ordered Mg0.25Zn0.75Se (space group No. 215), W incorporated on the Mg sublattice (W(Mg)), alloy with ordered site occupancies by r2SCAN meta-GGA (remark: this charge state isn't settled) → shortest W–Se separation, defect charge +1 2.49 Å, tungsten displacement from the lattice site in the +1 charge state 0.15 Å, shortest W–Se separation, defect charge 0 2.54 Å, tungsten displacement from the lattice site in the 0 charge state 0.01 Å